HSE06 gives a slab model of the (10-10) surface of Hf2Co3Ge (thickness: approx. 9 Å, indexing: ordered cell, substitution: Mn for outermost Co) (remark: doubtful) an electron work function of 4.21 eV.
r2SCAN predicts that the (010) surface of MgCd3SSe3 (space group Cm) (6.4 Å film) has a surface energy γ of 0.41 J/m².
MACE-MPA-0 (machine-learned potential) gives V2Ti2O7 (space group P-1) an average volume per atom of 12.6 Å^3/atom.
optB88-vdW predicts that the (100) surface of SrRhGa (space group P4/nmm) (13.1 Å film) (remark: doubtful) has a near-Fermi-level density of states (DOS, window half-width ≈ 0.2 eV) of 0.586 states/eV per atom.
PBEsol gives a Pb_In center in ScIn2Hf4N7 (space group C2/m) (1 of 4 replaced) a substitutional energy of 1.53 eV.
HSE06 gives TiIrPdCu (space group F-43m) (remark: doubtful: it includes the strain energy of another functional's geometry) an enthalpy of formation of -0.60 eV atom⁻¹.
LDA gives a neutral Sn-on-Ti antisite (next to 4 S and 2 Se) in a sheet of TiSnS3Se (36-atom cell, from the pure elements) (remark: doubtful: it includes the strain energy of another functional's geometry) an energy of formation of 2.95 eV.
PBEsol predicts that a Co_La× center in LaCoNi (space group P-6m2) (vs. pure elements, 24 atoms/cell) has an energy of formation of 4.29 eV.
r²SCAN+D3(BJ) gives a two-dimensional (2D) nanosheet of AuPS2 (space group Pm) (2-layer stack) (remark: doubtful) an electron affinity of 3.97 eV.
r2SCAN gives CaAu5Ga2 (space group Immm) an average volume per atom of 19.7 Å^3/atom.
HSE06 gives the (100) surface plane of germanium (space group P42/mnm) (11.2 Å slab, dangling bonds saturated with H) a calculated min. direct gap of 2.349 eV and a surface energy γ relative to the bulk crystal and gas-phase H2 of 0.260 J/m².
r2SCAN gives MgAu8Ga2 (space group P-1) a cell parameter a of 4.008 Å, a lattice parameter b of 6.634 Å and a lattice parameter c of 7.883 Å.
LDA predicts that SrTl2O2 (space group R-3m) has an electron band mass of 0.24 m_0.
PBEsol predicts that the (010) surface plane of Sc6O5 (space group C2/m) (film thickness 4.7 Å) has a surface energy γ of 1.80 J/m².
r²SCAN+D4 predicts that the (001) surface plane of Au5Cu6Zn (space group Immm) (film thickness 17.7 Å) (remark: doubtful) has a near-Fermi-level density of states (DOS, window half-width ≈ 0.2 eV) of 0.304 states/eV per atom.
r2SCAN predicts that a neutral S-on-Se antisite (site 1 of 4) in Ge6SSe4Te (space group P3m1) (36-atom cell) has a calculated largest Eg near the Fermi energy of 0.305 eV and a calculated energy separation between the highest filled and lowest empty states of 0.305 eV.